AgHgVO4 (C2/c), gap: HSE06, wavelength: 352, thickness: 500
functional: r2SCAN with independent particles and HSE06's gap, where absorption reaches 1 per μm
absorption onset (α = 1 μm⁻¹): 3.14 eV

triclinic Au₂SiS₃ (P1̄), gap: HSE06, wavelength: 589, thickness: 500
functional: r2SCAN+rVV10 with independent particles and HSE06's gap, where absorption reaches 1 per μm
remark: by direct transitions alone, 0.16 eV above the indirect gap
absorption onset (α = 1 μm⁻¹): 3.39 eV

rhombohedral LaYO₃ (R3̄), gap: HSE06, wavelength: 589, thickness: 500
functional: r2SCAN with independent particles and HSE06's gap, where absorption reaches 1 per μm
absorption onset (α = 1 μm⁻¹): 4.85 eV

normal spinel Mg₂SnO₄, gap: HSE06, wavelength: 589, thickness: 500
functional: r2SCAN with independent particles and HSE06's gap, where absorption reaches 1 per μm
absorption onset (α = 1 μm⁻¹): 3.84 eV